Simulation summary

An interstitial Au atom in baddeleyite-type HfO2 (charge +2, spin 1/2, about Ci symmetry, nucleus: Hf with 7 O at 2.04 to 2.22 Å, 2.99 Å from the atom with the most spin, mean of 2 alike) was studied in DFT-HSE06 (remark: hardly checked against measurements for such a metal; this charge is never the stable one; the isotropic part lacks core polarization), where its isotropic ¹⁷⁷Hf hyperfine coupling a equals -5.54 MHz and its axial ¹⁷⁷Hf hyperfine coupling b (A∥ = a + 2b) equals -0.26 MHz.

B on the Si site in HfSiO4 [I41/amd] (charge 0, spin 1/2, about Cs symmetry, nucleus: Hf with 8 O at 2.08 to 2.37 Å, 2.37 Å from the atom with the most spin) was studied in DFT-HSE06 (remark: the isotropic part lacks core polarization), where its isotropic ¹⁷⁷Hf hyperfine coupling a equals -9.99 MHz and its axial ¹⁷⁷Hf hyperfine coupling b (A∥ = a + 2b) equals -0.49 MHz.

N on the O site in ordered Hf0.5Zr0.5O2 [Pc] (polar orthorhombic phase, Hf and Zr in alternate (001) planes, charge 0, spin 1/2, on the O site with 2 Hf and 1 Zr at a mean 2.11 Å, about C1 symmetry, nucleus: Hf with 1 N at 2.10 Å and 6 O at 2.11 to 2.24 Å, 2.1 Å from the atom with the most spin) was studied in DFT-HSE06 (remark: this charge is never the stable one; the isotropic part lacks core polarization), where its isotropic ¹⁷⁷Hf hyperfine coupling a equals -26.2 MHz and its axial ¹⁷⁷Hf hyperfine coupling b (A∥ = a + 2b) equals 0.65 MHz.